First-principles data

| crystal | symmetry | case | theory | remark | result |
|---|---|---|---|---|---|
| Ba₃SiO | Imma, No. 74 | neutral O-site vacancy (V_O), vs. pure elements, 30 atoms/cell | PBEsol | - | formation enthalpy 6.18 eV |
| Y₂ScHf₃Ir₆ | Immm, No. 71 | - | HSE06 | - | V/N 17.9 A^3/atom |
| IrAl₃ | P6₃/mmc, No. 194 | Hf substituting for Ir (Hf_Ir), 12.5% Hf-doped | PBEsol | - | density of states within about 0.4 eV of the Fermi energy 0.202 states/eV per atom |
| YGaAl2 | P4/mmm | - | HSE06 | - | density of states within about 0.4 eV of the Fermi energy 0.291 states/eV per atom |
| InGa₃PAs₃ | R3m, No. 160 | neutral antisite As on the P sublattice (As_P), vs. pure elements, 32 atoms/cell | r2SCAN | - | formation enthalpy -0.03 eV |
| HfNbNiGe₂ | C2/m, No. 12 | Cu substituting for Ni (Cu_Ni), 1 of 6 replaced | optB88-vdW | - | density of states within about 0.4 eV of the Fermi energy 0.487 states/eV per atom |
| delafossite LaCuO2 | R-3m | Pt substituting for Cu, 1 in 8 | HSE12 | - | net spin magnetic moment per cell 1 μB; maximum local spin moment 0.704 μB |
| Sc₄In₂O | I4/mmm, No. 139 | - | vdW-DF | - | density of states within about 0.2 eV of the Fermi energy 0.597 states/eV per atom |
| Mg₂Ag₃Cd₃ | P-6m2, No. 187 | Au substituting for Cd (Au_Cd), 1 of 9 replaced | PET-OMAD-S (machine-learned potential) | - | energy of substitution -0.59 eV |
| ScAg4 | I4/m | Pb substituting for Ag, 25% Pb | HSE06 | doubtful: the average over energy may be far from the value at the Fermi level itself, and can even change the other way | density of states within about 0.4 eV of the Fermi energy 0.282 states/eV per atom |
| Ru7CoAl8 | Cmmm | neutral Co-on-Ru antisite (site 1 of 4), 32-atom cell, from the pure elements | HSE06 | doubtful: it includes the strain energy of another functional's geometry | formation enthalpy 0.53 eV |
| Zr₃GeO₈ | I-42m, No. 121 | Re substituting for Zr (Re_Zr) (4-fold site), 16.7% Re-doped | optB86b-vdW | doubtful: differences from other cells or methods may come from unequal k-meshes, smearings or other settings | maximum local spin moment 2.304 μB |
| Sr₂CrTaO₆ | I4/m, No. 87 | neutral O-site vacancy (V_O) (6-fold site), 30-atom supercell | r2SCAN+rVV10 | not the ground state | calculated largest spacing between adjacent energy levels near the Fermi level 0.361 eV; calculated gap between the highest occupied and lowest unoccupied levels 0.361 eV |
| WPd5Cu4 | P4/mmm | (101) surface, 11.0 Å film | HSE06 | - | calculated band-gap energy 0.00 eV |
| Pt₃AuAs₈ | R-3, No. 148 | neutral As-site vacancy (V_As) (next to 1 As and 3 Pt), vs. pure elements, 24 atoms/cell | r2SCAN | - | formation enthalpy 2.61 eV |
| TiBi₄ | C2/c, No. 15 | Hf substituting for Ti (Hf_Ti), 1 of 6 replaced | r2SCAN-L | doubtful: it includes the strain energy of another functional's geometry | energy of substitution 0.19 eV |